Calculated properties

sinoite (disilicon dinitride oxide), H interstitial defect (H_{i}), in its lowest form at each charge; r2SCAN (remark: not checked against measurements); (-/+) defect level above the top of the valence band: 3.11 eV; pressure coefficient of the (+1/-1) charge transition level with respect to the valence band edge: 32 meV/GPa; pressure coefficient of the energy separation from the (+1/-1) level up to the CBM: 35 meV/GPa
gas-phase ligand-exchange reaction RhCl(CO)2 + SiH(CH3)3 → RhH(CO)2 + SiCl(CH3)3; PBE0-D3(BJ)//ωB97X-D3(BJ) (remark: not checked against measurements); singlet TS enthalpy at 298 K with respect to the isolated reactants (step 1 of 2): -95.3 kJ/mol
Pd2SrAs2 (I4/mmm), r2SCAN structure; HSE06 + Boltzmann transport with a constant mean free path (remark: the same calculation in r2SCAN missed its lab check; a component's sign depends on the scattering that is assumed); ordinary low-field Hall coefficient RH for B ∥ a at 295 K (negative for electrons): -0.343 ×10⁻¹⁰ m³/C; ordinary weak-field Hall coefficient at 295 K with the field along the c axis (negative for electron-like carriers): -0.639 ×10⁻¹⁰ m³/C; ordinary RH at 295 K (low-field limit, directional average, negative if electron-like): -0.441 ×10⁻¹⁰ m³/C
F-terminated α-quartz SiO2(0001) (9.7 F/nm²), etch step (*O)2SiF2 + CF4(g) → (*O)SiF3 + *OCF3 (CF4 breaking the Si-O back bond), 1.44 nm² cell; r2SCAN+rVV10; Si-F distance at the transition state (a bond that the reaction forms): 1.67 Å; O-C distance at the transition state (a bond that the reaction forms): 2.37 Å; scissile F–C bond length in the transition structure: 2.49 Å; scissile Si–O bond length in the transition structure: 1.75 Å
gas-phase electron-impact dissociative ionization VOF3 + e⁻ → O⁺ + VF3 + 2e⁻; ωB97M-V//ωB97X-D3(BJ) (remark: not checked against measurements; unsure, as CCSD(T) disagrees); 0 K thermochemical limit for the reaction: 18.97 eV
bare Ru(0001) slab, 1,2,4-triazole adsorbed, 1.01 nm² cell; r2SCAN+rVV10; nearest-neighbor distance from the molecule's N to surface Ru: 2.12 Å; nearest-neighbor distance from the molecule's C to surface Ru: 2.28 Å; largest relative increase in intramolecular N–N bond length on adsorption: 8 %; Bader charge of the adsorbate: -0.53 e
a-InGaZnO4 obtained at a quenching rate of 3 K ps⁻¹, O atom (bonded to 2 In and 1 Ga; 2.42 Å from the defect) at interstitial H (charge +1; as a hydroxyl; nearest metals In at 2.5 Å, In at 2.7 Å, In at 2.7 Å, Zn at 2.7 Å and Ga at 2.7 Å); r2SCAN (remark: such values missed their lab check; a learned potential made the glass); nuclear quadrupole coupling constant C_Q of ¹⁷O: 5.06 MHz; asymmetry parameter of the nuclear quadrupole interaction: 0.50
TiO2 in the anatase structure with Ti-site substitution of 1 Si per 8 f.u., (001) film at 0% biaxial strain, space group P-42m, the ideal anatase cell's axes a ≤ b; r2SCAN+rVV10 (remark: not checked against measurements); length of lattice vector a: 3.731 Å; cell parameter along the b axis: 3.731 Å; cell parameter along the c axis: 9.452 Å; volume per formula unit: 32.90 Å^3
the second transition state in the aqueous oxidation of the Si-P bond of SiH2(OH)-PH2 (a cluster model of phosphorus-doped silicon) by peracetic acid, 3 further explicit waters, etchant at 1 mol/L, multistep oxidation; at this point: Si-O forms; ωB97M-V/SMD//B3LYP-D4; Wiberg bond order (WBO) of the silicon–phosphorus bond to the leaving group: 0.82; intrinsic atomic orbital partial charge on the central silicon atom: 1.02 e; intrinsic atomic orbital (IAO) charge of the departing phosphorus: 0.94 e; Si-O Wiberg bond order (forming bond): 0.06
the gas-phase reaction Y(NMe2)3 → Y(NMe2)2 + NMe2; a collision-limit estimate on ωB97M-V//PBE0-D3(BJ) (remark: not checked against measurements); log10 of the upper limit to the high-pressure-limit rate constant (s⁻¹) at 200 °C: -18.8; log10 of the upper limit to the high-pressure-limit rate constant (s⁻¹) at 300 °C: -12.1; log10 of the upper limit to the high-pressure-limit rate constant (s⁻¹) at 400 °C: -7.4
hexafluorobutadiene adsorbed on Si(110), with one H on each top Si atom, coverage 0.80 per nm², intact; HSE06-D3//r2SCAN+rVV10 (remark: not checked against measurements); adsorption energy (negative if bound): -0.30 eV
amorphous 2:1:2 indium-gallium-zinc oxide, O atom (bonded to 3 In and 1 Zn; 3.81 Å from the defect) at an O vacancy (charge 0; the missing O was bonded to 3 In and 1 Ga; nearest metals Ga at 1.6 Å, In at 1.9 Å, In at 2.4 Å, In at 2.4 Å and Ga at 3.5 Å); r2SCAN (remark: such values missed their lab check; a learned potential made the glass); nuclear quadrupole coupling constant C_Q of ¹⁷O: -1.68 MHz; asymmetry parameter of the nuclear quadrupole interaction: 0.77